Simulation summary

1. (110)-oriented tetragonal RuY$_2$Ca surface (P4/mmm, tetragonal), 12.0 Å thick film: rev-vdW-DF2 (remark: doubtful: it includes the strain energy of another functional's geometry) surface energy γ 1.01 J/m^2
2. (001)-oriented cubic SnF$_3$ surface (Fm-3m, cubic), 13.0 Å thick film: r2SCAN meta-GGA surface energy γ 0.11 J/m^2
3. (010)-oriented monoclinic Fe$_3$Si$_4$ surface (C2/m, monoclinic), 9.0 Å thick film: r2SCAN meta-GGA surface energy γ 1.84 J/m^2
4. Sr2Au2PAs (P-6m2), (11-20) surface, 11.0 Å film: MACE-MPA-0 (machine-learned potential) surface energy γ 0.76 J/m^2
5. Bi3Sb2Te2 (C2/m), (110) surface, 8.5 Å film: BEEF-vdW (remark: doubtful: it includes the strain energy of another functional's geometry) surface energy γ 0.30 J/m^2
6. RbSb (P21/c), (010) surface, 14.3 Å film: r2SCAN meta-GGA surface energy γ 0.35 J/m^2
7. (100)-oriented tetragonal PtFe$_3$ surface (I4/mmm, tetragonal), 7.3 Å thick film: DFT (PBEsol) surface energy γ 2.54 J/m^2
8. (110)-oriented cubic Mo$_2$VNb surface (Fm-3m, cubic), 4.4 Å thick film: DFT (PBEsol) surface energy γ 2.83 J/m^2
9. (100)-oriented tetragonal CoFe$_7$ surface (I4/mmm, tetragonal), 5.9 Å thick film: r2SCAN meta-GGA surface energy γ 2.58 J/m^2
10. (100)-oriented tetragonal Zn$_2$BaSi$_2$ surface (I4/mmm, tetragonal), 4.4 Å thick film: r2SCAN meta-GGA surface energy γ 0.84 J/m^2
11. (100)-oriented tetragonal AlIn$_2$Sc$_5$ surface (I4/mmm, tetragonal), 6.7 Å thick film: MACE-MPA-0 (machine-learned potential) surface energy γ 1.08 J/m^2
12. SrMgZn2F8 (Cmmm), (010) surface, 7.0 Å film: r2SCAN+D3(BJ)+SOC surface energy γ 0.54 J/m^2